Calculations on In3NiCa [Pmma] with r²SCAN yield a calculated band gap of 0.0 eV. Calculations on Cm3BO6 [Cmc2_1] with r2SCAN+rVV10 yield an energy of formation of -3.3 eV/atom. With r2SCAN+rVV10, we obtain for AgKS [P6_3/mmc] an energy of formation of -0.8 eV/atom. Calculations on CoGd6Si3 [Immm] with r²SCAN yield an energy of formation of -0.5 eV/atom. With r²SCAN, we obtain for CoCs3S3 [Cmcm] a net moment of 0.0 μB/atom. With r²SCAN, we obtain for Pd6As2Se11 [P1] a volume of 25 Å³/atom. With r²SCAN, we obtain for Al3YLa2 [P6_3/mmc] an energy of formation of -0.4 eV/atom. With HSE06, we obtain for AlMnSb2O6 [P-1] a calculated band gap of 2.6 eV. With PBE, we obtain for CoSiP [Pmn2_1] an energy of formation of -0.4 eV/atom. Calculations on Zr2ScLiO6 [Pmn2_1] (compare: mixture) with BEEF-vdW against the same mixture yield an energy in BEEF-vdW above the mixture of its competing phases of 12 meV per atom. Calculations on KAs4O6F [C2/m] with r2SCAN+rVV10 yield a net moment of 0.0 μB/atom. Calculations on ZnBa3ON2 [P4/mmm] with HSE06 yield a calculated least direct gap of 1.31 eV, a density of 5.61 g/cm³ and an energy above competing phases of 10 meV/atom.